DFT results

crystal, symmetry, system, functional, remark, result
ferroelectric orthorhombic hafnium(IV) oxide, -, "yttrium–vacancy defect pair (Y_Hf–V_O), charge 0, spin 1/2, on the O site with 3 Hf at a mean 2.10 Å, about C1 symmetry, nucleus: Hf with 6 O at 2.03 to 2.20 Å, with the most spin", HSE, the electron may be partly the host's own, net spin on the atom (in its Voronoi cell) 0.242 electrons; net s spin on the atom (in its PAW sphere) 0.004 electrons; net p spin on the atom (in its PAW sphere) 0.007 electrons; net d spin on the atom (in its PAW sphere) 0.100 electrons
4H-SiC, P63mc, "Cl on C's site next to interstitial F, 4H polytype, charge +1, spin 1/2, on the hexagonal site of C, about C1 symmetry, nucleus: C with 4 Si at 1.84 to 1.91 Å, 1.84 Å from the atom with the most spin", r2SCAN on HSE06 geometries, -, net spin on the atom (in its Voronoi cell) 0.023 electrons
hafnium zirconate, Pc, "aluminum–gallium defect pair (Al_Zr–Ga_Hf), polar orthorhombic phase, Hf and Zr in alternate (001) planes, charge -1, spin 1/2, about C1 symmetry, nucleus: Hf with 7 O at 2.02 to 2.27 Å, 3.23 Å from the atom with the most spin", r2SCAN on HSE06 geometries, this charge is never the stable one, net spin on the atom (in its Voronoi cell) -0.002 electrons
diamond cubic Si, Fd-3m, "Bi on Si's site next to Pt on Si's site, charge 0, spin 1/2, about Cs symmetry, nucleus: Si with 4 Si at 2.35 to 2.36 Å, 3.47 Å from the atom with the most spin", r2SCAN on HSE06 geometries, the ground state is unsure, net spin on the atom (in its Voronoi cell) 0.032 electrons